antiperovskite Ca₃TlN
functional: PBEsol
mass density: 4.85 g/cm^3
signed distance to the hull of all other phases (positive above): 29 meV per atom
DOS(E_F): 0.63 per eV per atom

trigonal LiPt₂Te₃ [P3̄m1]
functional: r2SCAN+rVV10
B_0: 38 GPa

spinel MgSc₂Se₄, elements: metals
functional: r²SCAN
energy cost of the most favourable interchange of two atoms of different species: 1.02 eV

monoclinic Co₂P₂O₇ [P2₁/c]
functional: r2SCAN+U+rVV10
magnetic moment per atom: 0.00 μ_B/atom